formula	symmetry	case	functional	remark	result	experiment
Cl8SnZr	P2	-	GLLB-SC	doubtful	average electron effective mass 3.55 mₑ	-
ordered Hf0.5Ti0.5N	P4/mmm	+0.8% axial strain in the [110] direction	PET-OMat-S (machine-learned potential)	-	energy relative to the unstrained structure 0.943 meV atom⁻¹; uniaxial stress (tension positive) 3.498 GPa	-
BiSbSeTe2	P2/m	-	MACE-MPA-0+D3(BJ) (machine-learned potential)	-	B0 34 GPa	-
ordered NaCl0.75Br0.25	I4/mmm	-	MACE-MPA-0+D3(BJ) (machine-learned potential)	-	elastic stiffness c44 12.09 GPa; Poisson's ratio (Hill) 0.230; polycrystalline longitudinal sound velocity 4.178 km s⁻¹; isotropic aggregate VS 2.472 km s⁻¹; Debye temperature from elastic wave velocities 287.4 K	-
Ni4GeSi3	R3	-	GGA-PBE	-	atomic volume 12.0 Å³ per atom	-
Pb3Se2Te	I4/mmm	-	HSE	-	calculated Eg 0.67 eV	-
fcc palladium	-	-	GGA-PBE	-	ρ 11.50 g/cc; average nearest-neighbor distance ⟨dNN⟩ 2.790 Å; lattice parameter a 3.946 Å; mean Pd-site bond distance (CN = 12) 2.790 Å	density = 11.995 g/cm³ (293 K, X-ray), a = 3.89 Å (cubic)
CoNi2Si4Ti	Pm	-	rSCAN	-	D(E) averaged from about 0.2 eV below to about 0.2 eV above EF 0.507 states/eV per atom	-
PtZnSeTe	P4/mmm	+2.4% uniaxial strain along [110]	DFT-LDA	-	D(E) averaged from about 0.2 eV below to about 0.2 eV above EF 0.368 states/eV per atom; avg. Fermi velocity vF 9.253 10⁵ m/s	-
antiperovskite Ca3OPb	Pm-3m	at 1 GPa	PBE0	-	calculated Eg 1.11 eV	-
BrCuTe2	-	2D sheet, in the CuTe2Cl lattice	PBE+D3(BJ)	-	E_vac − E_CBM 4.09 eV	-
ordered In0.25Ga0.75Te0.25Se0.75	P3m1	at 3 GPa	DFT-LDA	-	atomic volume 23.9 Å³ per atom	-
ordered Cd0.25Zn0.75S	P3m1	(10-10) plane strained biaxially by -0.75%	GGA-PBE	-	lowest zone-centre optic mode frequency (negative when imaginary) 41.65 cm⁻¹; mean clamped-ion dielectric constant 5.960	-
orthorhombic molybdenum digermanide	-	+3% axial strain in the [001] direction	SevenNet-0 (machine-learned potential)	-	energy relative to the unstrained structure 6.297 meV atom⁻¹; uniaxial stress (tension positive) 3.984 GPa	-
H6InMg2Tl	P4/mmm	(100) plane strained biaxially by +2.4%	HSE06@PBE	-	calculated Eg 0.56 eV	-
ordered Sc0.5In0.5N	R-3m	(0001) plane strained biaxially by -1%	GGA-PBE	-	energy relative to the unstrained structure 3.425 meV atom⁻¹; avg. in-plane stress (+ = tension) -4.294 GPa	-